Simulation summary

compound; space group; case; theory; remark; result
amorphous SiO2 with an amorphous Al2O3 overlayer; -; "interstitial H (charge -1; 4.5 Å into the amorphous SiO2 from the interface; nearest its centre are H at 0.0 Å, Si at 1.5 Å and O at 2.3 Å) in a stack"; PBEsol on HSE06 geometries; "atoms' shifts narrowly missed their lab check; one small model of the interface"; "initial-state O 1s BE with the defect minus that without it, for one atom 2.9 Å from the defect center -0.76 eV; initial-state Si 2p BE with the defect minus that without it, for one atom 3.1 Å from the defect center -1.35 eV; defect-induced ΔE_B(O 1s) (initial state, one atom 3.2 Å from the defect center, lower of 2 distinct values there) -0.87 eV; defect-induced ΔE_B(O 1s) (initial state, one atom 3.2 Å from the defect center, higher of 2 distinct values there) -0.71 eV; initial-state Si 2p BE with the defect minus that without it, for one atom 3.3 Å from the defect center -1.52 eV; initial-state Si 2p BE with the defect minus that without it, for one atom 3.4 Å from the defect center -0.67 eV"
SiH2OCH3* decomposition to CH3O* and SiH2* over the Si-terminated (210) facet of HfSi (lattice parameters ordered b < c < a); -; -; harmonic transition-state theory on r2SCAN+rVV10//rev-vdW-DF2; the same calculation in rev-vdW-DF2 missed its lab check on barriers; "200 °C forward rate constant, log10(k/s⁻¹) 6.7; 300 °C forward rate constant, log10(k/s⁻¹) 7.9; 400 °C forward rate constant, log10(k/s⁻¹) 8.8; log10 of the backward rate constant in site⁻¹ s⁻¹ at 300 °C and unit coverages 6.5"
amorphous Ga-Zn oxide (Ga:Zn = 1:5); -; O atom (bonded to 1 Ga and 2 Zn at 1.81 to 1.92 Å) (the higher in coupling of 2 such), defect-free, quenched sample 6; HSE06 on r2SCAN geometries; "such values missed their lab check; a learned potential made the glass"; oxygen-17 quadrupolar coupling C_Q 4.45 MHz
cubic SiC; F-43m; interstitial He at the core of the 90° Shockley partial dislocation with C core atoms, Burgers vector 1/6⟨112⟩, line along ⟨110⟩, glide plane (111), core structure: glide set, with the double-period reconstruction, one defect per 12.3 Å of line; HSE06 on r2SCAN geometries; the same calculation in r2SCAN missed its lab check in Si; binding energy to the dislocation in charge state 0 (positive = attractive) 1.15 eV
clean In0.5Ga0.5As(110) surface; -; recoil ejection of Ga from the surface, Ga atom held by 3 Ga-As bonds to the surface, 0.84 Å below the outermost atom, recoil direction 50° from the outward normal with random open azimuth, 1.46 nm² cell, 0 K; HSE06 on r2SCAN geometries; not checked against measurements; unrelaxed removal energy of neutral Ga (all atoms fixed) 5.82 eV
bare Ni(111); -; ordered monolayer of the amine C12H27N (R-NH2 → RNH2*, R = dodecyl), 5.5 molecules per nm², 2 per cell; rev-vdW-DF2; this kind of calculation missed its lab check; molecular layer thickness, taken as the vertical distance from the uncoated surface's top atom to the layer's top atom, H not counted 16.4 Å
pristine copper (111) substrate; -; "C atom (bonded to 3 H and Si; one of 3 alike) of intact adsorbed SiMe3(OH), surface concentration Γ = 1.14 nm⁻²"; r2SCAN ΔSCF on r2SCAN+rVV10 geometries; not checked against measurements; initial-state part of the C 1s shift (relative to C bonded to 3 H and Si in gaseous SiMe3(OH), after adding the adsorbate-free surface's work function) 1.08 eV
monoclinic ZrO2; P2_1/c; cobalt atom occupying a zirconium lattice site (CoZr), charge -1, spin 2, about C1 symmetry, nucleus: O with 1 Co at 2.01 Å and 2 Zr at 2.03 to 2.04 Å, 2.01 Å from the atom with the most spin; HSE06; -; "¹⁷O isotropic hyperfine coupling constant -14.6 MHz; ¹⁷O anisotropic hfi parameter (A∥ − a)/2 -5.90 MHz; quadrupolar coupling constant χ of oxygen-17 -1.97 MHz; quadrupole asymmetry parameter 0.71; site spin magnetisation (Voronoi-cell integration) 0.141 electrons; s-projected spin magnetization within the atom's PAW sphere 0.008 electrons"
conversion of gaseous RuCl4 + 2 H2O into solid Ru and gaseous O2 + 4 HCl; -; -; ωB97M(2) with measured sublimation enthalpies; the same calculation in ωB97M-V missed its lab check; Δ_rH(298 K) 2.30 eV
otherwise hydrogen-saturated 2×1 silicon (001) surface; -; band of the Si-H stretch of SiH2 bonded to Cl and Ge (2 modes per cell) at the reacting site after the step SiH2Cl2(g) → SiH2Cl* + Cl* (at neighbouring atoms of two dimers in one row (bare Ge and bare Ge)), A_cell = 2.4 nm²; r2SCAN+rVV10; "not checked against measurements; the product may have lower forms"; IR intensity per cell with the field normal to the surface 20 km/mol
F-containing amorphous Al2O3 (restructured, HF uptake of 7.2 molecules nm⁻²); -; removal of one surface atom as H2O(g), A = 1.11 nm² per surface cell; r2SCAN+rVV10; "not checked against measurements; a rebuilt layer, which a real surface needn't reach; an upper bound; one patch of a glass that a learned potential made"; energy cost of removal at the easiest site found, with any ligands abstracted from the surface 1.47 eV
AlN; -; nitrogen vacancy paired with a zirconium atom occupying an aluminum lattice site (VN–ZrAl), charge -1, spin 1/2, about Cs symmetry, nucleus: Zr with 4 N at 2.12 to 2.86 Å, part of the defect and with the most spin; r2SCAN on HSE06 geometries; "hardly checked against measurements for such a metal; the orbital term is left out, and may be large; the isotropic part lacks core polarization; in a test radical the isotropic part was over 25% off the all-electron value"; ⁹¹Zr anisotropic hyperfine coupling constant b (A∥ = a + 2b) -29.1 MHz
reaction Rh(EtCp)(cod)* + O* → Rh(cyclo[CCH2CH2CHCHCH2CH2CH])(EtCp)* + OH* on Rh(100); -; cod: 1,5-cyclooctadiene; optB88-vdW//rev-vdW-DF2; "the same calculation in rev-vdW-DF2 missed its lab check; an adsorbed state has a lower form, perhaps behind a barrier"; reaction barrier referenced to the separately adsorbed reactants 1.07 eV
initially bare amorphous HfO2, then with 5.0 HCl per nm² added; -; recoil ejection of HfCl3 from the surface, HfCl3 (bridging ligands included) given a 11.77 eV kick normal to and out of the surface, 3 Hf-O and 2 Cl-Hf bonds to the surface, Hf lying 2.27 Å below the top atom, 1.19 nm² lateral cell, 0 K, one MD run, desorbing fragment = kicked atoms with retained ligands, minus any fragments that broke loose; r2SCAN molecular dynamics; "may be off, as the trajectory didn't conserve energy well; a learned potential made the glass"; "force opposing the fragment's departure at 231.97 fs -1.58 eV/Å; force opposing the fragment's departure at 280.81 fs 0.88 eV/Å; force opposing the fragment's departure at 336.7 fs 0.22 eV/Å"
dissociation of adsorbed cyclopentadienylaluminium dichloride into adsorbed AlCl2 and adsorbed cyclopentadienyl on the (110) surface of Al/Co-terminated CoAl; -; -; harmonic transition-state theory on r2SCAN+rVV10//rev-vdW-DF2; "the same calculation in rev-vdW-DF2 missed its lab check on barriers; an adsorbate's ring lies on the surface, and has nearly left its metal; the energy of spin polarization is rev-vdW-DF2's; the slab's lower magnetic state isn't used"; "200 °C forward rate constant, log10(k/s⁻¹) 5.8; 300 °C forward rate constant, log10(k/s⁻¹) 7.2; 400 °C forward rate constant, log10(k/s⁻¹) 8.2"
perovskite BaTiO3 with 1 Bi and 1 Na both substituting for Ba per 8 formula units; -; lowest-energy arrangement among those sampled, no residual stress, space group P4mm, pseudocubic axes a ≤ b ≤ c, single domain, 0 K, constant-strain conditions; LDA; "the same calculation in r2SCAN+rVV10 missed its lab check; functionals give different space groups; the cell is polar, so this may be a frozen ferroelectric's response"; "differential permittivity along b averaged over fields from −1 to +1 MV/cm 149; change in polarization along b on applying 1 MV/cm 13.13 μC/cm²; dielectric energy density at an applied field of 1 MV/cm in the b direction 4.82 J/cm³"